Computed values

With PBE, we obtain for neutral interstitial cadmium (Cd_i) in CaCd3 intermetallic (Pm-3m, no. 221) (32-site supercell) an electronic DOS in a window of about ±0.4 eV centered on the Fermi energy of 0.491 states/eV per atom. With r2SCAN, we obtain for Ag2CuSn intermetallic (Pmm2, no. 25) an electronic DOS in a window of about ±0.4 eV centered on the Fermi energy of 0.262 states/eV per atom. Calculations on Na2Zn2AsSb (P4mm, no. 99) with PBEsol (remark: doubtful) yield an electronic DOS in a window of about ±0.4 eV centered on the Fermi energy of 0.070 states/eV per atom. With r2SCAN, we obtain for a neutral hafnium-on-zirconium antisite (Hf_Zr) in hafnium zirconium titanium nitride (HfZrTi2N4) (Pmmm, no. 47) (32-site supercell) an electronic DOS in a window of about ±0.4 eV centered on the Fermi energy of 0.401 states/eV per atom. Calculations on Sb substituting for Si (next to 4 Hf, 2 Si and 3 Ti) in HfTiSi2 (P21/m) (1 in 16) with PBE (remark: doubtful: the average over energy may be far from the value at the Fermi level itself, and can even change the other way) yield an electronic DOS in a window of about ±0.4 eV centered on the Fermi energy of 0.386 states/eV per atom. With r2SCAN, we obtain for a neutral missing titanium atom (v_Ti) in C54-titanium disilicide (36-site supercell) an electronic DOS in a window of about ±0.4 eV centered on the Fermi energy of 0.378 states/eV per atom. Calculations on neutral interstitial indium (In_i) in In5NAs4 (Cm, no. 8) (30-site supercell) with PBE yield an electronic DOS in a window of about ±0.4 eV centered on the Fermi energy of 0.119 states/eV per atom. With PBE, we obtain for nitrogen at the germanium position (N_Ge) in Si4GeC3 (P-43m, no. 215) (1-in-4 replacement) an electronic DOS in a window of about ±0.4 eV centered on the Fermi energy of 0.050 states/eV per atom. With PBEsol, we obtain for ordered Sn0.375Si0.25Ge0.375 (Cm, no. 8) an electronic DOS in a window of about ±0.4 eV centered on the Fermi energy of 0.167 states/eV per atom. Calculations on LaPt5 intermetallic (P6/mmm, no. 191) with r2SCAN+SOC yield an electronic DOS in a window of about ±0.4 eV centered on the Fermi energy of 0.618 states/eV per atom. Calculations on lead at the tin position (Pb_Sn) in A15 niobium stannide (Pm-3n, no. 223) (1-in-8 replacement) with PBEsol (remark: doubtful) yield an electronic DOS in a window of about ±0.4 eV centered on the Fermi energy of 1.049 states/eV per atom. With PBE+D3(BJ), we obtain for neutral interstitial copper (Cu_i) in NbWS3Te (P3m1, no. 156) (24-site supercell) (remark: doubtful) an electronic DOS in a window of about ±0.4 eV centered on the Fermi energy of 0.487 states/eV per atom. With PBEsol, we obtain for strontium zinc antimonide (SrZn2Sb2) (P-3m1, no. 164) an electronic DOS in a window of about ±0.4 eV centered on the Fermi energy of 0.063 states/eV per atom. Calculations on CsCl-type IrAl with PBEsol (remark: doubtful) yield an electronic DOS in a window of about ±0.4 eV centered on the Fermi energy of 0.253 states/eV per atom. Calculations on a neutral Mg-on-Lu antisite in MgLuIn3Ga3 (P-4m2) (32-atom cell) with PBEsol yield an electronic DOS in a window of about ±0.4 eV centered on the Fermi energy of 0.431 states/eV per atom. With LAK, we obtain for nickel rhodium telluride (Ni2RhTe4) (C2/m, no. 12) an electronic DOS in a window of about ±0.4 eV centered on the Fermi energy of 0.538 states/eV per atom.